Compound, Method, Shortest interatomic distance across the interface [angstrom], Interfacial dipole [eV]
tetragonal Sr2Nb5O9(001) grown on orthorhombic Si2N2O(010), r²SCAN+rVV10, 1.64, -2.06
tetragonal PdHg(101) grown on monoclinic As2Se3(010), r²SCAN+rVV10, 2.55, 0.09
orthorhombic YSi(001) grown on rhombohedral CdCN2(01-12), r²SCAN+rVV10, 2.28, -0.42
tetragonal MnIr(112) grown on tetragonal Si3Ge(112) [diamond structure (110)], r²SCAN+rVV10, 2.39, -0.56
tetragonal SrTiN2(001) grown on cubic Si(100), r²SCAN+rVV10, 1.75, -3.55
R-3m Ti5Al2C3(0001) on P63mc PbI2(0001) [4H polytype], r²SCAN+rVV10, 2.68, -0.47
L12 NbRh3(111) grown on tetragonal SrCu2O2(100), r²SCAN+rVV10, 1.97, 1.66
hexagonal Pt2Si3(10-10) grown on cubic AgBr(100), r²SCAN+rVV10, 2.32, -0.52